r²SCAN+rVV10 predicts that OH adsorbate on GaN(0001) with H atop three out of four surface Ga atoms (coverage 0.95 per nm², reacted: OH2 (with H from the surface, on Ga)) (remark: not checked against measurements; the slab has an unscreened polarization field; other products may be lower) has a reactive adsorption energy from the gas (negative if exothermic) of -3.10 eV.